Q: What does r2SCAN+rVV10 with HSE06 band edges give for a hexagonal Be(0001) contact on cubic RbHgF3(110) (remark: this method failed a lab check: a barrier's change between two metals on one substrate)?
A: The Schottky barrier height for electrons is 0.10 eV and the Schottky barrier height for holes is 2.13 eV.